DFT results

| Formula | Symmetry | Theory | Formation enthalpy [eV per atom] |
|---|---|---|---|
| Ba2AgAuSb2 | Pc | PET-MAD-S 1.6 (machine-learned potential) | -0.97 |